According to HSE06, V,N-codoped polar orthorhombic ZrO2 (Pca2₁) with V on 12.5% of cation sites and N on 6.25% of anion sites (fully relaxed, one Zr28V4O60N4 special quasirandom structure (SQS), single-domain, x_1 along the long axis and x_3 along P, with P referenced to fluorite) (remark: not checked against measurements; the polar phase is strongly distorted; a more distorted form of the stress-free polar phase is lower) has a piezoelectric strain coefficient d33 of -3.1 pm/V, a piezoelectric strain coefficient d31 of -8.9 pm/V, a piezoelectric strain coefficient d32 of 0.7 pm/V, a piezoelectric strain coefficient d15 of -10.8 pm/V, a piezoelectric strain coefficient d24 of 10.4 pm/V and a d33,f (clamped film, along c) of -4.38 pm/V. According to DD-PBE0 on HSE06 geometries, an O interstitial neighboring an O interstitial in 4H-SiC (4H polytype, charge -1, spin 1/2, about C1 symmetry, nucleus: Si with 4 C at 1.86 to 1.90 Å, 1.86 Å from the atom with the most spin) (remark: this charge is never the stable one; the isotropic part lacks core polarization) has a ²⁹Si isotropic hyperfine coupling constant of 12.8 MHz and an anisotropic HF interaction constant b for ²⁹Si (defined by A∥ = a + 2b) of -1.98 MHz. According to HSE06, N_O defect near the interface between amorphous HfO2 and the amorphous InGaZn4O7 beneath it (2.7 Å from interface 1 on the amorphous InGaZn4O7 side) (remark: one site in one model; a metastable level; the glass itself may hold the carrier; this method missed its lab check) has a trap energy ET − EV for the +1/0 transition, with respect to the a-InGaZn4O7 valence band of 1.50 eV. At the ωB97M-V without VV10//ωB97X-D3(BJ) level, gaseous Sr(C5Me5) (name: (pentamethylcyclopentadienyl)strontium) shows a dipole moment μ of 0.32 D. At the B2GP-PLYP-D3(BJ)//ωB97X-D3(BJ) level, the reaction SeO2Br(g) + e⁻ → SeO2⁺(g) + Br(g) + 2e⁻ (remark: not checked against measurements) shows a thermodynamic threshold energy at 0 K of 11.87 eV. At the r2SCAN+rVV10 level, the reaction GeH4(g) → GeH3* + H* (dissociative adsorption; GeH3 goes to the Ge atom and H to the Si atom) at the two atoms of one dimer (bare Ge and bare Si) on clean Ge(001)-2×1 (2.56 nm² cell) (remark: not checked against measurements) shows a reactant adsorption energy (negative if bound) of -0.45 eV and a reaction energy from separated reactants to product of -1.98 eV. At the transition-state theory on ωB97M-V//r2SCAN+rVV10 level, the reaction O-H* + SnCl4 → O-SnCl3* + HCl on amorphous HfO2 with 6.7 OH per nm² (1.19 nm² cell, gas at 10 Pa) (remark: r2SCAN+rVV10 missed its lab check on sticking probabilities; a lower path may exist; one patch of a glass that a learned potential made; the saddle may be that of another motion) shows a log₁₀ of the net reaction rate per surface site (s⁻¹) at 150 °C, side reactions ignored of -3.8, a log₁₀ of the net reaction rate per surface site (s⁻¹) at 250 °C, side reactions ignored of -0.5, a log₁₀ of the net reaction rate per surface site (s⁻¹) at 350 °C, side reactions ignored of 1.8 and a log₁₀ of the net reaction rate per surface site (s⁻¹) at 450 °C, side reactions ignored of 3.3. According to ωB97M-V/C-PCM//B3LYP-D4, the wet-etch step in which aqueous F⁻ together with NH4⁺ breaks the Si-Ge bond of SiH2(GeH3)-GeH3 (cluster model for SiGe) (3 additional explicit water molecules, 1 M preassociated etchant, direct pathway without adduct formation) (remark: this method missed its lab check) has a Gibbs energy change ΔG for forming the prereaction complex from the separated reactants at 25 °C of 46.7 kJ mol⁻¹, a Gibbs energy of the first intermediate relative to the separated reactants (with the bond broken and a new group on the center, 25 °C) of 71.4 kJ/mol, a ΔG of the second intermediate vs. separated reactants (bond broken, new group bound to the center, 25 °C) of 68.7 kJ mol⁻¹, a Gibbs free energy of TS3 (H transfer) relative to the separated reactants at 25 °C of 77.5 kJ mol⁻¹ and a Gibbs energy ΔG of the post-reactive complex relative to the reactants at infinite separation (25 °C) of -15.3 kJ mol⁻¹. At the DD-r2SCAN level, a Ga vacancy neighboring F at the O position in beta-Ga2O3 [C2/m] (lowest-energy configuration for each charge state) (remark: the supercell may bias an open shell's anisotropy; not checked against measurements) shows a minimum principal component of the elastic dipole tensor for q = 0 (positive = expansive) of -8.9 eV, a middle principal value of the elastic dipole tensor Pij at q = 0 (positive = expands the crystal) of 0.2 eV and a largest eigenvalue of the defect force-dipole tensor at charge 0 (positive when the defect expands the lattice) of 3.2 eV. According to r2SCAN+rVV10, an IrAl(110)/Pca2_1-Hf0.5Zr0.5O2(001)/IrAl(110) heterostructure under short-circuit boundary conditions (8 cation planes thick, ordered alloy, CsCl-type IrAl strained to fit the film, abrupt single-domain model, polarization counted from cubic fluorite, polarized from bottom to top, with one O vacancy in the outermost layer at the bottom interface, one per 79 Å², neutral cell, planes counted from the interface that the polarization points away from) (remark: not checked against measurements) has a mean cation Bader charge q_Bader in cation plane 1 of 2.50 e, a mean cation Bader charge q_Bader in cation plane 2 of 2.67 e, a mean cation Bader charge q_Bader in cation plane 3 of 2.67 e, a mean cation Bader charge q_Bader in cation plane 4 of 2.67 e, a mean cation Bader charge q_Bader in cation plane 5 of 2.67 e and a mean cation Bader charge q_Bader in cation plane 6 of 2.67 e. According to PBE0-D3(BJ)//ωB97X-D3(BJ), the reactant complex of the gas-phase insertion NbI5 + SiH2 → Nb(SiH2I)I4 (singlet) (remark: not checked against measurements) has an enthalpy at 298 K with respect to the infinitely separated reactants of -150.5 kJ mol⁻¹. According to CCSD(T)//ωB97X-D3(BJ), the gas-phase dissociative ionization e⁻ + TiCl(OEt) → TiCl⁺ + OEt + 2 e⁻ (remark: not checked against measurements; a structure keeps a stray imaginary mode) has a thermodynamic threshold energy at 0 K of 12.13 eV. At the HSE06 level, Gd,F-codoped t-ZrO2 (P42/nmc) with 3.12% Gd on the cation sublattice and 1.56% F on the anion sublattice (relaxed lattice parameters and positions (zero stress), one Zr31GdO63F SQS, no configurational averaging) (remark: not checked against measurements; 4f levels left out) shows a calculated Eg (counting any defect levels) of 5.72 eV. At the TASK on r2SCAN+rVV10 geometries level, a shorted capacitor of wurtzite AlN (0001) between Ti-ended TiN(111) electrodes (12 cation planes thick, rock-salt TiN strained to fit the film, abrupt single-domain model) (remark: the same calculation in r2SCAN+rVV10 missed its lab check; sensitive to spin; includes any change in the interface's bonding) shows a ferroelectric modulation of the electron barrier height (polarisation away from minus towards the electrode) of -0.53 eV. According to PBE0-D3(BJ)//ωB97X-D3(BJ), the gas-phase dissociative electron attachment e⁻ + MoMeCl4 → MoMeCl3 + Cl⁻ (remark: not checked against measurements) has a thermodynamic threshold energy at 0 K of -1.40 eV. At the PBEsol level, polar orthorhombic (Pca21) ZrO2 with La on 6.25% of the cation sites and Ta on 6.25% of the cation sites ((001) film at +2% biaxial strain, one quasi-random Zr28La2Ta2O64 cell, single domain, axis 1 the long one and 3 along the polarization as counted from fluorite) (remark: not checked against measurements) shows a second-order elastic constant C44 of 72 GPa, a second-order elastic constant C55 of 54 GPa and a second-order elastic constant C66 of 85 GPa. At the PBE0-D3(BJ)//ωB97X-D3(BJ) level, the Cl⁻ + MoSCl3⁺ ion-pair channel of gas-phase MoSCl4 under electron impact (remark: not checked against measurements) shows a thermodynamic threshold energy at 0 K of 6.88 eV. According to RPA+rSE@PBEsol//r2SCAN+rVV10, AlMe3 adsorbed on bare α-quartz SiO2(0001), closed by siloxane bridges (adsorbed as the whole molecule, 0.70 per square nanometre) (remark: not checked against measurements; counts from the monomer, though the vapour can be largely dimers) has an adsorption energy (negative if bound) of -0.51 eV. At the r2SCAN level, a Ga vacancy neighboring Al at the Ga position in indium gallium zinc oxide (InGaZnO4) [P2/m] (row-ordered Ga/Zn, charge state -3) (remark: such values missed their lab check) shows an initial-state O 1s BE shift vs. pristine bulk (one atom, 3.1 Å from defect center) of -1.48 eV, an initial-state O 1s BE shift vs. pristine bulk (one atom, 3.4 Å from defect center) of -1.02 eV and an initial-state O 1s BE shift vs. pristine bulk (one atom, 3.7 Å from defect center) of -2.05 eV. According to scalar-relativistic r2SCAN, a two-atom system of uncharged Pd and Hf in free space (lowest unrestricted SCF solution located) has an expectation value of the S² operator with the atoms 0.35 Å apart of 0.00, an expectation value of the S² operator with the atoms 0.4 Å apart of 0.65, an expectation value of the S² operator with the atoms 0.45 Å apart of 6.01, an expectation value of the S² operator with the atoms 0.5 Å apart of 6.01, an expectation value of the S² operator with the atoms 0.6 Å apart of 6.00 and an expectation value of the S² operator with the atoms 0.7 Å apart of 6.00. At the scalar-relativistic LDA level, a two-atom system of uncharged Si and Cs in free space (lowest state identified, atoms colliding head-on, vs. initial relative kinetic energy) (remark: not checked against measurements) shows an internuclear separation at closest approach for E = 1 eV of 2.142 Å, an internuclear separation at closest approach for E = 3 eV of 1.973 Å, an internuclear separation at closest approach for E = 10 eV of 1.713 Å, an internuclear separation at closest approach for E = 30 eV of 1.439 Å, an internuclear separation at closest approach for E = 100 eV of 1.111 Å and an internuclear separation at closest approach for E = 300 eV of 0.815 Å. At the PBEsol level, intermetallic CaCuIn2 [Cmcm] (r2SCAN-relaxed structure, a < c < b) shows a Fermi velocity averaged over the Fermi surface of 7.85 ×10⁵ m/s. At the r2SCAN-D4//ωB97X-D3(BJ) level, the gas-phase ion-pair formation e⁻ + GaHMeCl → GaHCl⁺ + CH3⁻ + e⁻ (remark: not checked against measurements) shows a thermodynamic threshold energy at 0 K of 10.75 eV. At the RPBE//rev-vdW-DF2 level, the formation of IrCl2* and SiCl4* from IrCl3* and SiCl3* on the Si-terminated (011) facet of IrSi (unit cell with b < a < c) (remark: this method puts whole depositions too far uphill; a bond is so stretched that an adsorbate may be little more than its pieces) shows a reaction energy at infinite separation of the adsorbed species of 0.28 eV. At the PBE0-D3(BJ)/SMD//B3LYP-D4 level, Si-H bond breaking in Si(OH)F2-H (etch species: HF2⁻, solvent: water) (with 3 extra explicit water molecules and 1 M etchant, via an associative route) (remark: this method missed its lab check) shows a Gibbs energy of activation at 25 °C taken as the largest increase from the reactants or any preceding minimum on or off the reaction path of 45.8 kJ mol⁻¹ and a log10 of the per-bond transition state theory rate in s⁻¹ at 25 °C in 1 M etchant of 4.8. According to r2SCAN ΔSCF on r2SCAN+rVV10 geometries, a Ti atom (bonded to 4 O, and to O of the surface) of intact adsorbed Ti(OiPr)4 on hydroxyl-terminated α-Al2O3(0001) at a bridging OH coverage of 15.3 nm⁻² (adsorbate coverage of 0.73 per nm²) (remark: its lab check passed, but had no case like this; its calibration, in a metal, may not carry over; less sure, as electrons probably drifted into a level that the hole pulls down; less sure for a transition metal in a compound) has a Ti 2p3/2 BE (vs. E_vac of the adsorbate-free surface, one-point calibration to experiment) of 462.02 eV. According to DLPNO-CCSD(T)/CBS//B3LYP-D4 plus ωB97M-V/SMD solvation with no outer waters and a literature proton hydration energy, the ionization of [AuCl(H2O)] in water to its conjugate base [AuCl(OH)]⁻ and H⁺ (remark: the same calculation in ωB97M-V/SMD missed its lab check; the method's mean absolute error on like measurements is 4.4 log units) has a pK_a at 25 °C of 6.9. According to optB88-vdW//rev-vdW-DF2, the reaction CH3C(CH2)CH2* → tmm* + H* on Mo/N-terminated β-Mo2N(001) (tmm: trimethylenemethane) (remark: the same calculation in rev-vdW-DF2 missed its lab check) has an Ea from the adsorbed reactant of 0.40 eV. At the rev-vdW-DF2 on r2SCAN+rVV10 geometries level, the reaction Si-O + H2 → Si-H + H-O of one molecule with one Si-O bond in amorphous HfSiO4 (at one 1.59 Å bond picked for a low transition state, with the attacked Si bonded to 4 O, and the leaving O to 1 Si and 1 Hf at an angle of 103° to the bond) (remark: the same calculation in r2SCAN+rVV10 missed its lab check on reaction energies; a learned potential made the glass; other bonds change too; the search is unsure in glasses with a metal; the attacked bond doesn't fully break) shows a reaction energy relative to the gas-phase molecule and the pristine glass (negative = exothermic) of 0.60 eV. At the transition-state theory on optB88-vdW//r2SCAN+rVV10 level, the reaction O-H* + HfCl4 → O-HfCl3* + HCl at a full inhibitor layer of butylphosphonic acid (bound by BuPO3H2 + OH* → PC4H10O3* + H2O; 3.4 per nm²) on amorphous TiO2 with 4.1 OH per 100 Å² of surface (1.46 nm² supercell, gas pressure 10 Pa) (remark: not checked against measurements; a surface atom is drawn up, over an unknown barrier; from a constrained structure, not a true saddle; one patch of a glass that a learned potential made; other bonds change too; with estimated vibrations) shows a log₁₀ of the net reaction rate per surface site (s⁻¹) at 150 °C, side reactions ignored of -24.8, a log₁₀ of the net reaction rate per surface site (s⁻¹) at 250 °C, side reactions ignored of -17.6 and a log₁₀ of the net reaction rate per surface site (s⁻¹) at 350 °C, side reactions ignored of -13.1. At the dielectric-dependent range-separated hybrid r2SCAN level, O on Cl's site in free-standing monolayer ZrNCl (β) shows a most stable charge state for EF at midgap of -1 e, a highest thermodynamically stable charge state of 2 e and a smallest stable q (signed) of -1 e. At the collision-limit rate theory on PBE0-D3(BJ)//ωB97X-D3(BJ) level, the gas-phase formation of Zn(CH3O)Cl and HCl from ZnCl2 and CH3OH by protonolysis (remark: the same calculation in ωB97M-V missed its lab check on rates; no saddle was found, and the real rate may be far lower) shows an upper bound on log10(k∞/cm³ molecule⁻¹ s⁻¹) at 100 °C of -22.7, an upper bound on log10(k∞/cm³ molecule⁻¹ s⁻¹) at 200 °C of -19.8, an upper bound on log10(k∞/cm³ molecule⁻¹ s⁻¹) at 300 °C of -17.9 and an upper bound on log10(k∞/cm³ molecule⁻¹ s⁻¹) at 400 °C of -16.6.